Within hybrid DFT (HSE06), the W_Te⁰ defect in a sheet of WSTe (48-atom cell) is found to have a height between the outermost atoms of 3.606 Å, a mean outward shift of the defect site's first shell of neighbours of -0.018 Å and a largest shift of a host atom of 0.216 Å.
Within LAK, the (11-20) surface of AlBN2 [R3m] (7.1 Å film) (remark: doubtful: it includes the strain energy of another functional's geometry) is found to have a surface energy of 1.38 J/m².